Task: estimate the scalar-relativistic r2SCAN result for an isolated Br⁰–Re⁰ atom pair (lowest-lying state found, rV(r)/(Z_1Z_2) in atomic units) (remark: not checked against measurements; lacks spin-orbit coupling, which matters here).
Answer: screening function φ(1.1 Å) 0.00389, screening function φ(1.2 Å) 0.00269, screening function φ(1.3 Å) 0.00185, screening function φ(1.4 Å) 0.00126, screening function φ(1.5 Å) 0.000838 and screening function φ(1.6 Å) 0.000523

Q: What does scalar-relativistic r2SCAN give for an isolated Y⁰–W⁰ atom pair (lowest-lying state found, rV(r)/(Z_1Z_2) in atomic units) (remark: not checked against measurements; lacks spin-orbit coupling, which matters here)?
A: The screening function φ(1.1 Å) is 0.00366, the screening function φ(1.2 Å) is 0.00250, the screening function φ(1.3 Å) is 0.00169, the screening function φ(1.4 Å) is 0.00111, the screening function φ(1.5 Å) is 0.000701 and the screening function φ(1.6 Å) is 0.000422.

Task: estimate the scalar-relativistic r2SCAN result for an isolated Ni⁰–Ta⁰ atom pair (lowest-lying state found, rV(r)/(Z_1Z_2) in atomic units) (remark: not checked against measurements).
Answer: screening function φ(0.8 Å) 0.0106 and screening function φ(0.9 Å) 0.00685

Task: estimate the scalar-relativistic r2SCAN result for an isolated system of two neutral xenon atoms (lowest-lying state found, rV(r)/(Z_1Z_2) in atomic units) (remark: this method missed its lab check on noble gases' repulsion below 80 eV).
Answer: screening function φ(2.4 Å) 0.000337, screening function φ(2.6 Å) 0.000209, screening function φ(2.8 Å) 0.000126, screening function φ(3 Å) 7.38e-05, screening function φ(3.25 Å) 3.59e-05 and screening function φ(3.5 Å) 1.62e-05

Task: estimate the scalar-relativistic r2SCAN result for an isolated Ga⁰–In⁰ atom pair (lowest-lying state found, rV(r)/(Z_1Z_2) in atomic units) (remark: not checked against measurements).
Answer: screening function φ(1.3 Å) 0.00254, screening function φ(1.4 Å) 0.00175, screening function φ(1.5 Å) 0.00120, screening function φ(1.6 Å) 0.000809, screening function φ(1.8 Å) 0.000321 and screening function φ(2 Å) 6.09e-05

Q: What does scalar-relativistic r2SCAN give for an isolated pair of neutral Pt and Hg atoms (lowest electronic state found, the interaction energy over the bare nuclei's repulsion) (remark: not checked against measurements)?
A: The screening function φ(0.45 Å) is 0.0408, the screening function φ(0.5 Å) is 0.0315, the screening function φ(0.6 Å) is 0.0196, the screening function φ(0.7 Å) is 0.0128, the screening function φ(0.8 Å) is 0.00855 and the screening function φ(0.9 Å) is 0.00581.

Q: What does scalar-relativistic r2SCAN give for an isolated Br⁰–Rb⁰ atom pair (lowest-lying state found, rV(r)/(Z_1Z_2) in atomic units) (remark: not checked against measurements)?
A: The screening function φ(0.7 Å) is 0.0244, the screening function φ(0.8 Å) is 0.0172, the screening function φ(0.9 Å) is 0.0127, the screening function φ(1 Å) is 0.00949, the screening function φ(1.1 Å) is 0.00711 and the screening function φ(1.2 Å) is 0.00532.

Task: estimate the scalar-relativistic r2SCAN result for an isolated Zr⁰–Au⁰ atom pair (lowest-lying state found, rV(r)/(Z_1Z_2) in atomic units) (remark: not checked against measurements; r2SCAN's free Zr atom has a configuration that isn't the lowest in CCSD(T)).
Answer: screening function φ(1.1 Å) 0.00381, screening function φ(1.2 Å) 0.00262, screening function φ(1.3 Å) 0.00180, screening function φ(1.4 Å) 0.00123, screening function φ(1.5 Å) 0.000825 and screening function φ(1.6 Å) 0.000537